{"compound": "Al₃GaInB₃N₈", "space_group": "Pm", "method": "rev-vdW-DF2", "remark": "doubtful: the cell and its end members may not have kept one structure", "mixing energy relative to Ga₂Al₃B₃N₈ and In₂Al₃B₃N₈ in the Pm structure [meV atom⁻¹]": 13.12}